Simulation summary

With DFT-r2SCAN, we obtain for Rb2BiNpO6 [Fm-3m] an electron DOS effective mass of 48 m_0, a N$_{c}$ at room temperature of 8.5e+21 per cm³, a splitting between the lowest and second-lowest conduction bands of 0.82 eV, an effective mass of holes of 6.4 m_0, a hole density-of-states effective mass of 21 m_0 and an effective density of states in the valence band at room temperature of 2.4e+21 per cm³. With r2SCAN+rVV10, we obtain for orthorhombic GeS [Pnma] an avg. Bader vol. (Ge) of 18.2 Å3 and an avg. Bader vol. (S) of 23.9 Å3. With r2SCAN+rVV10, we obtain for triclinic C$_{14}$H$_{32}$N$_{6}$ [P$\bar{1}$] a shortest H–N bond length of 1.02 Å, a shortest C–H bond length of 1.09 Å and a shortest C–N bond length of 1.45 Å. With DFT-r2SCAN, we obtain for MgCu2As2 [I4/mmm] an electronic DOS at the Fermi energy of 0.35 per eV per atom.